First-principles data

The recoil ejection of S from the surface of reconstructed clean m-HfO$_{2}$(001) surface, subsequently with S substituted for O at 2.8 nm⁻² (kick along the outward normal to the S atom, which has 2 S-Hf bonds to the surface and is outermost, 1.06 nm² cell at 0 K, one trajectory after a recoil of 8.662 eV) was studied in r²SCAN molecular dynamics, where its ΔE$_{pot}$ at 92.17 fs equals 7.76 eV.